Crystal, Space group, Case, Functional, E_f [eV atom⁻¹], expt.
triclinic Ni₂WAl, P1̄, -, r2SCAN meta-GGA, -0.3, -
tetragonal Tl₂RaGeTe₄, P4̄2₁c, -, r2SCAN meta-GGA, -0.7, -
hexagonal ScMo₂N₃, P6₃/mmc, -, r2SCAN meta-GGA, -0.9, -
orthorhombic ZnRu₂O₅, Pmn2₁, -, r2SCAN meta-GGA, -1.3, -
tetragonal MoCr₂Mn₂, I4/mmm, nonmagnetic calculation, r²SCAN+rVV10, 0.3, -
orthorhombic CrAuAl₂, Cmmm, -, r2SCAN meta-GGA, -0.3, -
triclinic MgTi₁₄O₂₅, P1, -, r²SCAN+U, -3.2, -
AuCAs, P2/m, -, r²SCAN+rVV10, 0.0, -
anti-K2NiF4-type Ca₄As₂O, -, -, r²SCAN+rVV10, -2.0, -
orthorhombic LaMg₂GaO₅, Pmc2₁, -, r2SCAN meta-GGA, -2.9, -
CoO, C2221, -, r²SCAN+U, -1.2, CoO (Fm-3m): formation enthalpy = -237.9 kJ/mol
tetragonal BaGa₄, I4/mmm, -, r2SCAN meta-GGA, -0.5, -
monoclinic ZrTa₂O₇, C2/c, -, r2SCAN meta-GGA, -3.3, -
B6P, R-3m, -, r2SCAN meta-GGA, -0.3, "formation enthalpy = -129.7 kJ/mol (298 K, from white phosphorus; uncertainty up to 25 kcal/mol; assumed Debye temperature used, vapour equilibrium)"
triclinic FeReF₇, P1, -, r²SCAN+U+rVV10, -2.4, -
monoclinic SiAs₉, C2/m, -, r2SCAN meta-GGA, 0.0, -